Simulation summary

Compound; Symmetry; Case; Method; Result
Ta2NbIr; Fm-3m; -; r²SCAN; "shear modulus μ 114 GPa; Young's modulus 298 GPa"
monoclinic Li60Ta11NbO60; C2/m, #12; -; r²SCAN; "density ρ 4.49 g cm⁻³; formation energy ΔE_cp relative to the most competing phases 4 meV/atom; cohesive energy 5.22 eV per atom"
triclinic Gd3InMo6O24; P1, #1; -; r²SCAN; average volume per atom 13.5 Å³/atom
triclinic Bi7IrSb24S48; P1, #1; -; r²SCAN+D4; "density ρ 5.08 g cm⁻³; formation energy ΔE_cp relative to the most competing phases 42 meV/atom"
orthorhombic Y2CoGe4; Amm2, #38; -; r²SCAN; "density ρ 6.53 g cm⁻³; formation energy ΔE_cp relative to the most competing phases 12 meV/atom; cohesive energy 4.72 eV per atom; N(E_F) 0.44 per eV per atom"
beta-zirconium nitride chloride; -; -; optB86b-vdW; net magnetic moment μ 0.00 μ_B/atom
L12 NbZn3; Pm-3m; face: (1 0 0), rich: Zn; r²SCAN+rVV10; "γ_(100) (most stable termination, Zn-rich limit) 1.43 J/m2; Φ of the (100) surface (lowest-energy termination, Zn-rich limit) 4.17 eV"
(0001)-oriented 1T-chromium diselenide surface; -; -; r²SCAN; work function φ 6.09 eV
ScNi3Ga2; P-3m1; -; r²SCAN; formation energy -0.51 eV per atom
hexagonal Y4SnN3; P6_3/mmc, #194; neutral N vacancy, N-rich limit; r²SCAN+rVV10; formation enthalpy 4.80 eV
(1 0 0)-oriented MgCu2-type ZrFe2 surface; -; -; r²SCAN; work function φ 3.69 eV
Sr3Ga2O6; R3; -; HSE06; "calculated E_g (direct) 4.55 eV; calculated SOC-corrected band gap 4.54 eV"